Calculated properties

gaudefroyite (Ca<sub>4</sub>Mn<sub>3</sub>O<sub>3</sub>(BO<sub>3</sub>)<sub>3</sub>(CO<sub>3</sub>)) by DFT-HSE06 -> largest unsigned sphere-projected magnetic moment among manganese sites 3.30 μB
Ca<sub>3</sub>NbO<sub>6</sub> (space group P2<sub>1</sub>/c) by DFT-HSE06 -> largest unsigned sphere-projected magnetic moment among oxygen sites 0.27 μB
Ni<sub>2</sub>ScSnO<sub>6</sub> (space group R3) by DFT-HSE06 -> largest unsigned sphere-projected magnetic moment among nickel sites 1.51 μB
Ba<sub>4</sub>Bi<sub>3</sub>FeO<sub>12</sub> (space group Im-3m) by DFT-HSE06 -> largest unsigned sphere-projected magnetic moment among iron sites 3.99 μB
Rb<sub>5</sub>Hg<sub>3</sub>F<sub>12</sub> (space group P-62m) by DFT-HSE06 -> largest unsigned sphere-projected magnetic moment among mercury sites 0.11 μB
Sr<sub>6</sub>MnIn(BO<sub>3</sub>)<sub>6</sub> (space group P-1) by DFT-HSE06 -> largest unsigned sphere-projected magnetic moment among manganese sites 3.37 μB
YbFeO<sub>4</sub> (space group I4<sub>1</sub>/amd) by DFT-HSE06 -> largest unsigned sphere-projected magnetic moment among iron sites 2.33 μB, largest unsigned sphere-projected magnetic moment among ytterbium sites 0.99 μB
NiTe5 (space group Cmmm) by DFT-HSE06 -> largest unsigned sphere-projected magnetic moment among nickel sites 0.43 μB
In<sub>2</sub>VCl<sub>2</sub>F<sub>2</sub> (space group C2/m) by DFT-HSE06 -> largest unsigned sphere-projected magnetic moment among vanadium sites 2.21 μB
BaMnAlF<sub>7</sub> (space group C2/c) by DFT-HSE06 -> largest unsigned sphere-projected magnetic moment among manganese sites 4.24 μB
TlHgV<sub>2</sub>Br<sub>8</sub> (space group P1) by DFT-HSE06 -> largest unsigned sphere-projected magnetic moment among vanadium sites 1.73 μB, largest unsigned sphere-projected magnetic moment among mercury sites 0.36 μB
LiVSi2O6 (space group P21/c) by DFT-HSE06 -> largest unsigned sphere-projected magnetic moment among vanadium sites 1.50 μB
Fe<sub>7</sub>O<sub>2</sub>F<sub>14</sub> (space group P-1) by DFT-HSE06 -> largest unsigned sphere-projected magnetic moment among iron sites 4.07 μB, largest unsigned sphere-projected magnetic moment among fluorine sites 0.14 μB
Cs<sub>4</sub>P<sub>3</sub> (space group Cmcm) by DFT-HSE06 -> largest unsigned sphere-projected magnetic moment among phosphorus sites 0.13 μB
AgNiCl2F3 (space group C2/c) by DFT-HSE06 -> largest unsigned sphere-projected magnetic moment among nickel sites 1.69 μB
Ti<sub>9</sub>O<sub>17</sub> (space group P-1) by DFT-HSE06 -> largest unsigned sphere-projected magnetic moment among titanium sites 0.60 μB
La<sub>3</sub>BiMn<sub>8</sub>O<sub>20</sub> (space group Pm) by DFT-HSE06 -> largest unsigned sphere-projected magnetic moment among manganese sites 3.30 μB
AgAs2O6 (space group C2/m) by DFT-HSE06 -> largest unsigned sphere-projected magnetic moment among silver sites 0.56 μB
CaMoO3 (space group P-1) by DFT-HSE06 -> largest unsigned sphere-projected magnetic moment among molybdenum sites 1.50 μB
K<sub>2</sub>Ta<sub>3</sub>WO<sub>12</sub> (space group R-3m) by DFT-HSE06 -> largest unsigned sphere-projected magnetic moment among oxygen sites 0.15 μB
Cr<sub>2</sub>P<sub>4</sub>O<sub>13</sub> (space group P2<sub>1</sub>/c) by DFT-HSE06 -> largest unsigned sphere-projected magnetic moment among chromium sites 2.44 μB
β-KFeSiO<sub>4</sub> by DFT-HSE06 -> largest unsigned sphere-projected magnetic moment among iron sites 3.84 μB, largest unsigned sphere-projected magnetic moment among oxygen sites 0.13 μB
Li<sub>6</sub>PdH<sub>8</sub> (space group Fm-3m) by DFT-HSE06 -> largest unsigned sphere-projected magnetic moment among palladium sites 0.57 μB
Ba<sub>2</sub>GaMoO<sub>6</sub> (space group I4/mmm) by DFT-HSE06 -> largest unsigned sphere-projected magnetic moment among molybdenum sites 0.50 μB
Na<sub>2</sub>Ag<sub>2</sub>MnCl<sub>6</sub> (space group C2/m) by DFT-HSE06 -> largest unsigned sphere-projected magnetic moment among manganese sites 4.49 μB
In<sub>2</sub>CrF<sub>4</sub> (space group P2/m) by DFT-HSE06 -> largest unsigned sphere-projected magnetic moment among chromium sites 3.19 μB
AgGaCl<sub>5</sub> (space group C2/c) by DFT-HSE06 -> largest unsigned sphere-projected magnetic moment among silver sites 0.38 μB
MgMnTeO6 (space group P312) by DFT-HSE06 -> largest unsigned sphere-projected magnetic moment among manganese sites 2.62 μB
Ra<sub>2</sub>AcUO<sub>6</sub> (space group Fm-3m) by DFT-HSE06 -> largest unsigned sphere-projected magnetic moment among uranium sites 0.88 μB
HgMn<sub>3</sub>Cl<sub>8</sub> (space group R-3m) by DFT-HSE06 -> largest unsigned sphere-projected magnetic moment among manganese sites 4.51 μB
LiMnAs<sub>2</sub>O<sub>7</sub> (space group P1) by DFT-HSE06 -> largest unsigned sphere-projected magnetic moment among manganese sites 3.32 μB
Rb<sub>2</sub>Li<sub>2</sub>SrF<sub>7</sub> (space group C2/m) by DFT-HSE06 -> largest unsigned sphere-projected magnetic moment among fluorine sites 0.53 μB